Computed values

Compound; Case; Method; Remark; Result
thermal ALD of ZrSi2 on Si-terminated ZrSi2(021) (axes c < a < b) from ZrCp2Cl2, then SiH4; doses: 10 Pa for 2 s then 100 Pa for 10 s, with 5 s purges; a mean-field microkinetic model on RPBE//rev-vdW-DF2 (worse than guessing on published processes); "this model missed its lab check; the model has no sink for the precursor's carbon, so any that stays limits growth; no growth of ZrSi2; that may be false, as this functional puts deposition too far uphill; not yet steady"; "net growth per cycle (GPC) of Si at 400 °C 0.025 atoms/nm²; net growth per cycle (GPC) of Zr at 400 °C 0.00 atoms/nm²"
thermal ALD of TiSi2 on Si/Ti-terminated C54-TiSi2(131) (axes a < b < c) from TiCpCl3, then SiH3N(CH3)2; doses: 10 Pa for 2 s then 100 Pa for 10 s, with 5 s purges; a mean-field microkinetic model on RPBE//rev-vdW-DF2 (worse than guessing on published processes); "this model missed its lab check; the model has no sink for the precursor's carbon, so any that stays limits growth; saturation is unsure, as dense layers rebuild the surface; no growth of TiSi2, with solid C favoured; that may be false, as this functional puts deposition too far uphill"; "net growth per cycle (GPC) of Si at 400 °C 0.00 atoms/nm²; net growth per cycle (GPC) of Ti at 400 °C 0.00 atoms/nm²"